With PBE, we obtain for Ni(OH)Cl (space group R3m) a volumetric mass density of 3.42 g/cm^3, a ΔE vs. competing phases of 80 meV/atom and a cohesive energy (E_coh) of 3.67 eV/atom. Experimentally, Ni(OH)Cl (C19 type, hexagonal 6-layer cell, R-3m) has a density of 3.55 g/cm³ (X-ray density).
Calculations on orthorhombic cerium chromium boride CeCr2B6 (space group Immm, orthorhombic) (no spin) with PBE yield a formation energy from the elements of -0.62 eV/atom.
With r2SCAN, we obtain for triclinic (H3O)H2SO4(HSO4)·H2O (space group P1, triclinic) a volumetric mass density of 1.89 g/cm^3, a ΔE vs. competing phases of 21 meV/atom and a cohesive energy (E_coh) of 3.81 eV/atom.
With r2SCAN0, we obtain for CsCaCl3 (space group I4/mcm) an atomic volume of 31.6 A^3/atom.
Calculations on orthorhombic thallium indium bromide Tl2InBr3 (space group Cmcm, orthorhombic) with an optimally tuned hybrid (PBE-based, with a spin-orbit correction) yield a computed E_g,dir − E_g,fund (OT hybrid functional) of 0.00 eV.
Calculations on monoclinic LiInS2 (lithium indium disulfide) (space group Pm, monoclinic) with r2SCAN yield a volumetric mass density of 3.39 g/cm^3, a ΔE vs. competing phases of 25 meV/atom and a cohesive energy (E_coh) of 3.58 eV/atom. In the lab, LiInS2 (Pna21) shows a density of 3.44 g/cm³ (single crystal, annealed, rose-coloured).
Calculations on orthorhombic lithium nickel fluoride LiNiF4 (space group Cmm2, orthorhombic) with r2SCAN+U yield an atomic volume of 10.3 A^3/atom.
Calculations on rhombohedral yttrium silver oxide Y4Ag4O9 (space group R3m, rhombohedral) with r2SCAN yield an atomic volume of 15.3 A^3/atom.
With r2SCAN, we obtain for monoclinic uranium manganese iron germanide U2Mn3FeGe4 (space group C2, monoclinic) an atomic volume of 18.0 A^3/atom.
Calculations on tetragonal lithium magnesium cobalt hydride LiMgCo2H6 (space group P4/mmm, tetragonal) (no spin) with r2SCAN yield an atomic volume of 6.7 A^3/atom.
Calculations on tetragonal Pd-Au compound PdAu (space group I4_1/amd, tetragonal) with r2SCAN+rVV10 yield a volumetric mass density of 15.82 g/cm^3, a ΔE vs. competing phases of -14 meV/atom, a cohesive energy (E_coh) of 4.24 eV/atom and a DOS at the Fermi level of 0.36 per eV per atom.
Calculations on monoclinic Na3Ag(PO4)2 (space group C2/m, monoclinic) with r2SCAN yield a volumetric mass density of 3.67 g/cm^3 and a cohesive energy (E_coh) of 4.52 eV/atom.